MnSeO3 [Pnma] by r2SCAN+U => free path beyond which half of the heat is carried at 300 K by the Boltzmann equation in r2SCAN+U 11.6 nm, share of the heat-carrying phonons' scattering that is by four-phonon collisions at 300 K by the Boltzmann equation in r2SCAN+U 5.7 %
ScMoO2 [C2/c] by r2SCAN+U => free path beyond which half of the heat is carried at 300 K by the Boltzmann equation in r2SCAN+U 87.7 nm, share of the heat-carrying phonons' scattering that is by four-phonon collisions at 300 K by the Boltzmann equation in r2SCAN+U 8.0 %